Calculations on CsAgNiF5 (Imma, orthorhombic) with r²SCAN+U yield a heat of formation of -2.1 eV/atom.